Simulation summary

| Formula | Space group | Theory | Mean atomic volume [Å^3/atom] |
|---|---|---|---|
| monoclinic HfP2Se7 | No. 12 | r²SCAN+rVV10 | 26 |